DFT results

| Compound | Symmetry | Case | Theory | Remark | Result |
|---|---|---|---|---|---|
| TaSiAs | P4/nmm | r2SCAN-optimized geometry | r2SCAN with spin–orbit coupling + Boltzmann transport with a constant mean free path | not checked against measurements | transverse orbital magnetoresistance ratio averaged over three axes for field times mean free path of 100 T nm 3.9 %; transverse orbital magnetoresistance ratio averaged over three axes for field times mean free path of 1000 T nm 120 %; orbital Δρ_∥/ρ_0 averaged over three axes at Bℓ = 100 T·nm 1.4 %; orbital Δρ_∥/ρ_0 averaged over three axes at Bℓ = 1000 T·nm 25 % |
| CH₂CHCCH₂* + O* -> CH₂CCHCH* + OH* on Ir (111) | - | - | optB88-vdW//rev-vdW-DF2 | the same calculation in rev-vdW-DF2 missed its lab check | activation energy relative to the separately adsorbed reactants 1.47 eV |
| substitutional S at the Al site 5.5 Å below the Al-terminated γ-TiAl(110) surface | - | hkl relative to the axes of the 4-atom unit cell | rev-vdW-DF2 | this method missed its lab check on pure metals | reaction energy for substituting S for Al, consuming H₂S(g) and releasing H₂(g) and Al(s) 0.09 eV |
| a-SiO₂ slab with 4.1 surface OH per nm² | - | reaction [CH3O3S]* + Ru(EtCp)2 → EtCp* + [CH3O3S]Ru(EtCp) (Ru(EtCp)2 = bis(ethylcyclopentadienyl)ruthenium) at a full inhibitor layer of methanesulfonic acid (bound by MeSO3H + OH* → CH3SO3* + H2O; 3.4 per nm²), 1.45 nm² supercell, gas pressure 10 Pa | transition-state theory on HSE06-D3(BJ)//r2SCAN+rVV10 | not checked against measurements; from a constrained structure, not a true saddle; one patch of a glass that a learned potential made; the constraint may raise the top; the slab has a lower form; with estimated vibrations | lg(r_net / s⁻¹) per site, competing pathways excluded, T = 150 °C -41.8; lg(r_net / s⁻¹) per site, competing pathways excluded, T = 250 °C -34.5; lg(r_net / s⁻¹) per site, competing pathways excluded, T = 350 °C -29.4 |
| the aqueous equilibrium [CrO2F(OH)] ⇌ [CrO3F]⁻ + H⁺ | - | - | ωB97M-V/C-PCM//B3LYP-D4 with no outer waters and a literature proton hydration energy | the same calculation in ωB97M-V/SMD missed its lab check | acid dissociation constant (pKa) at 25 °C -9.3 |
| gas-phase dissociative ionization e⁻ + AlH(NMe2)2 → Al(NMe2)2 + H⁺ + 2 e⁻ | - | - | ωB97M-V//ωB97X-D3(BJ) | not checked against measurements | thermodynamic threshold (T = 0 K) 17.27 eV |
| gaseous TeOF⁺ | - | cation of: fluorooxotellurium | ωB97M-V//ωB97X-D3(BJ) | - | GS spin multiplicity 1 |
| O-transfer step from adsorbed RuO₂ to the Ru(101̄5) surface, RuO₂* → RuO* + O* | - | - | RPBE//rev-vdW-DF2 | this method puts whole depositions too far uphill | energy of reaction with all species adsorbed separately -0.62 eV |
| gaseous ZnCl2 in the saturated vapor over solid ZnCl2 | - | 2-formula-unit primitive cell of the layered P42/nmc crystal | r2SCAN-D4//rev-vdW-DF2 | the same calculation in rev-vdW-DF2 missed its lab check on differences between like compounds; melting and decomposition are ignored | y_i at T_sat(1 Torr) 0.98 |
| amorphous MoO₃ with 4.1 OH/nm² (model of the native oxide on Mo) | - | (cyclopentadienyl)tris(dimethylamido)hafnium adsorbed, surface cell area 1.46 nm² | transition-state theory on r2SCAN+rVV10 | not checked against measurements; an electron probably moves on adsorption; one patch of a glass that a learned potential made | E_a(molecular desorption, 250 °C) in the Arrhenius rate law 1.38 eV; log10 A (s⁻¹), molecular desorption, 250 °C 20.8; log10 of the molecular desorption rate constant in s⁻¹ at 150 °C 4.4; log10 of the molecular desorption rate constant in s⁻¹ at 250 °C 7.5; log10 of the molecular desorption rate constant in s⁻¹ at 350 °C 9.6; log10 of the molecular desorption rate constant in s⁻¹ at 450 °C 11.1 |
| aqueous [MoCl6]²⁻ | - | octahedral, triplet | ωB97M-V/SMD//B3LYP-D4 with 12 explicit outer waters | a species may have a lower form | total outer-water charge (IAO) -0.33 e |
| CsCl-type RuAl(110) / 4 atomic planes of Mo2N (fcc metal with ordered N in half of its octahedral holes)(001) / CsCl-type RuAl(110) junction | - | bottom/middle/top, surface cell ratio 7:5:7, ε_max = 1.2%, in-plane rotation of close-packed rows between adjacent crystals 9° (lower interface), 9° (upper interface) | DFT-r2SCAN | this method missed its lab check; an idealized interface; it has moments that may be an artifact | work of adhesion at the upper Mo₂N/RuAl interface 3.26 J/m2 |
| gas-phase reaction Mg(acac)2(CO) → Mg(acac)2 + CO | - | acac: acetylacetonato | ωB97M-V//PBE0-D3(BJ) | not checked against measurements; a ligand is only loosely held | BDE at 298 K 9.4 kJ/mol; Gibbs free energy of reaction at 298 K and 1 bar -23 kJ/mol; Gibbs free energy of reaction at 500 K and 1 bar -48 kJ/mol; Gibbs free energy of reaction at 700 K and 1 bar -73 kJ/mol |
| layered hexagonal (held flat) Al0.75Sc0.25N with Ge on 6.25% of the cation sites and compensating vacancies on 2.08% of the cation sites | - | stress-free, one quasi-random Al32Sc12Ge3N48 cell | r2SCAN+rVV10 | - | volume/cation 21.33 Å3; lattice parameter ratio c/a 1.260 |
| otherwise H-passivated Si(110) surface | - | reaction GeH3SiH3(g) → GeH3* + SiH3* (dissociative adsorption) at two bonded surface atoms (bare Si and bare Si), cell area 1.25 nm² | r2SCAN+rVV10 | so low a frequency is only rough | imaginary wavenumber of the transition state (lower limit) 127 cm^-1 |
| the gas-phase dissociative ionization e⁻ + Rh(OMe)3 → Rh(OMe)2⁺ (rearranged) + OCH3 + 2 e⁻ | - | - | B2GP-PLYP-D3(BJ)//ωB97X-D3(BJ) | not checked against measurements | thermodynamic threshold (T = 0 K) 9.33 eV |
| tetragonal perovskite lead titanate | - | Na_Ti defect | DFT-r2SCAN | - | d_min(Na–O), q = -1 2.19 Å; off-center displacement of Na (charge state -1) 0.11 Å; d_min(Na–O), q = -3 2.19 Å; off-center displacement of Na (charge state -3) 0.14 Å |
| amorphous In-Ga-Zn oxide (In:Ga:Zn = 2:3:1) | - | O atom (bonded to 1 In, 1 Ga and 2 Zn; to 1 In, 1 Ga and 1 Zn without the defect; 2.86 Å from the defect) at interstitial H (charge -1; as a hydroxyl; nearest metals Zn at 2.4 Å, In at 2.5 Å, In at 2.5 Å, In at 2.6 Å and In at 2.9 Å) | DFT-r2SCAN | not checked against measurements; a learned potential made the glass; metals trap two of the electrons, and in HSE06 such forms are almost never as stable as charge +1; includes a lasting rearrangement of the glass; without the cell's charged background, about 0.2 eV higher per unit of positive charge; with the core hole its sign may differ | initial-state oxygen 1s core-electron binding energy minus its mean value in the film without defects -0.09 eV; initial-state chemical shift of the O 1s XPS binding energy from the same atom's defect-free value -0.26 eV |
| oxygen atom at a regular site near the amorphous HfO₂/amorphous InGaZn₄O₇ interface | - | 1.8 Å into the amorphous InGaZn4O7 from interface 1, total charge +1, reaction: O-H → H on another O, sought towards the channel's middle | DFT-r2SCAN | one path at one site in one model; not checked against measurements | forward activation energy 0.31 eV; barrier height for the reverse reaction 0.09 eV; energy of reaction (final minus initial state) 0.23 eV |
| *Ti(CH₃)(NH₂)Cl₃ → *Ti(CH₃)(NH)Cl₃ + *H on the N/Ti-terminated TiN(100) facet | - | - | rev-vdW-DF2 | - | length of the breaking N-H bond in the transition state 1.42 Å; transition-state imaginary-mode wavenumber with immobile slab atoms, sign dropped 1369 cm^-1; Q_ads^TS (Bader, net) -1.00 e; change in forward activation energy on including zero-point energy -0.17 eV |
| initially clean InP(110) after adsorption of 10.9 F atoms per nm² | - | reaction HF(g) → F(surface) + 1/2 H2(g), 1.47 nm² supercell | r2SCAN+rVV10 | this method missed its lab check on metals; a rebuilt layer, which a real surface needn't reach | mean energy of reaction for building up this coverage from zero -0.74 eV |
| alpha-alumina | R3̄c | Na_Al defect, most favourable atomic arrangement for each defect charge | HSEsol | not checked against measurements | trace of the relaxation volume tensor for q = -2, E_F at the VBM 9.4 Å3; relaxation volume ΔV_rel of the -2 charge state, Fermi energy at the conduction band edge -6.5 Å3; change in formation energy per unit tensile biaxial strain in the (001) plane for charge state -2 with the Fermi level at the valence band maximum -438 meV/%; strain coefficient of the formation energy for uniaxial stress along [100], tension positive, charge state q = -2, E_F = VBM -154 meV/% |
| electron-impact ion-pair formation from gas-phase BH₂(AsH₃) producing BH₂⁻ and AsH₃⁺ | - | - | r2SCAN-D4//ωB97X-D3(BJ) | not checked against measurements; a ground state's spin is unsure; the neutral has a lower form | thermodynamic threshold (T = 0 K) 10.45 eV |
| BH₃* + Cl* → BH₂* + HCl* on Rh(111) (4.0 Cl/nm² precoverage) | - | supercell area of 1.01 nm² | optB88-vdW//rev-vdW-DF2 | the same calculation in rev-vdW-DF2 missed its lab check on clean surfaces' barriers; an adsorbed state may be short-lived; only an estimate, as no saddle converged; the top lies below the separated reactants or products | E_a of the reverse step, with the products adsorbed apart as the reference -0.03 eV |
| bare Re(0001) | - | etch step Cl2(g) → 2 Cl (each on 3 Re) (Cl2 breaking its Cl-Cl bond), 1.05 nm² cell | r2SCAN+rVV10 | not checked against measurements; no saddle was found | activation energy from the initial state 0.00 eV |
| N on O's site in amorphous In-Ga-Zn oxide (In:Ga:Zn = 5:1:3) | - | mean over sites | DFT-HSE06 | a learned potential made the glass; not checked against measurements, and a related check on crystals missed; a single hole may be bound too weakly | (1+/0) donor level below the conduction band 0.52 eV; (0/1-) acceptor level below the conduction band 0.55 eV; (1+/0) donor level above the valence band 1.58 eV; (0/1-) acceptor level above the valence band 1.56 eV |
| ZnInGaO₄ (indium gallium zinc oxide) | R3m | Mgᵢ defect, modeled as ordered, q = +2 defects at 1E20/cm³, no phonon scattering by electrons or holes | PBEsol (partly with r2SCAN force constants) + T-matrix and Boltzmann transport | the same calculation in r2SCAN missed its lab check on dopants that give free carriers; the defect's scattering is probably a little low; the real, disordered material conducts heat much less well | average phonon-defect scattering rate at 0.5 THz due to force-constant changes only 0.027 ns⁻¹; average phonon-defect scattering rate at 1 THz due to force-constant changes only 0.36 ns⁻¹; average phonon-defect scattering rate at 1.5 THz due to force-constant changes only 2.1 ns⁻¹; average phonon-defect scattering rate at 2 THz due to force-constant changes only 11 ns⁻¹; average phonon-defect scattering rate at 3 THz due to force-constant changes only 110 ns⁻¹; average phonon-defect scattering rate at 4 THz due to force-constant changes only 120 ns⁻¹ |
| the aqueous cleavage of the Hf-O bond of HfF3-OSi(OH)3 (a cluster model of a silicate of Hf) by HF2⁻ | - | 3 further explicit waters, etchant at 1 mol/L, a path on which the metal first binds the new group | ωB97M-V/SMD//B3LYP-D4 | this method missed its lab check; includes the metal's uptake of water; the metal may hold too few waters; forms with a further bridge, which can be much lower, were left out | ΔE_elec of the product complex vs. separated reactants -222.3 kJ/mol |
| A-type lanthanum oxide | - | Hᵢ defect, spin-polarized, total moment 1 μB at charge state 0 and 0 μB at charge state -1, not the lowest-energy structure but a metastable one at charge state 0 | DFT-HSE06 | one charge is never the lowest (negative U); the host also self-traps holes; such energies were too low in their lab check | vertical emission energy for radiative capture of a hole by the defect in charge state -1 0.56 eV; vertical optical ionization energy, hole to the valence band, initial charge state 0 2.98 eV |
| a-InGaZnO (In:Ga:Zn = 5:1:6) | - | Ga atom (neighbours O at 1.84, 1.88 and 1.89 Å; H at 1.64 Å; nearest metal Zn at 3.08 Å; 1.64 Å from the defect) at an O vacancy holding one H (charge +1; as H on metal; the missing O was bonded to 1 In, 1 Ga and 1 Zn; nearest metals Ga at 1.8 Å, Zn at 2.0 Å, In at 2.5 Å, Zn at 3.3 Å and In at 3.8 Å) | LAK ΔSCF on r2SCAN geometries | not checked against measurements; a learned potential made the glass; without the cell's charged background, about 0.2 eV higher per unit of positive charge | XPS chemical shift ΔE_b of the Ga 2p level relative to its mean in the defect-free film 0.51 eV |
| diamond (carbon) | - | Znᵢ defect, uncharged | PBEsol (partly with r2SCAN force constants) + T-matrix and Boltzmann transport | the same calculation in r2SCAN missed its lab check; from a small supercell, whose images affect the defect strongly | lattice thermal conductivity at 300 K for a defect concentration of 1 × 10¹⁷ cm⁻³ 2280 W/(m·K); κ_ph (T = 300 K, n_def = 1 × 10¹⁸ cm⁻³) 2070 W/(m·K); k_L (300 K, defect conc. 1e19 cm⁻³) 1300 W/(m·K); 300 K lattice thermal conductivity at a defect density of 1E20 cm-3 430 W/(m·K) |
| clean C54 TiSi₂(001) surface | - | surface Ti atom (bonded to H and 8 Si, and to P of the adsorbate; level with the adsorbate-free surface's top heavy atom) beside reacted PH3 (split into PH2 (on Si and Ti) and H (on Si and Ti)), adsorbed at an areal density of 0.64/nm² | PBEsol ΔSCF on r2SCAN+rVV10 geometries | its lab check passed, but had no case like this; the thin slab distorts; the surface is metastable, as it has a lower form; other products may be lower | Ti 2p3/2 relative binding energy (substrate line set to zero) 0.45 eV |